Simulation summary

Task: estimate the r2SCAN meta-GGA result for the (100) surface plane of CuBaSe2 (space group P4/nmm) (9.1 Å film) (remark: doubtful).
Answer: density of states within about 0.2 eV of the Fermi level 0.466 states/eV per atom

Q: What does r2SCAN meta-GGA give for GaHf2N (space group R-3m)?
A: The density of states within about 0.2 eV of the Fermi level is 0.345 states/eV per atom and the mean Fermi velocity is 5.530 10⁵ m/s.

Task: estimate the r2SCAN meta-GGA result for the (110) surface plane of Zr2Hf3N4 (space group C2/m) (12.1 Å film).
Answer: density of states within about 0.2 eV of the Fermi level 0.471 states/eV per atom

Q: What does HSEsol give for the (11-20) surface of Ti3AgTe6 (space group R-3) (13.1 Å film)?
A: The density of states within about 0.2 eV of the Fermi level is 0.328 states/eV per atom.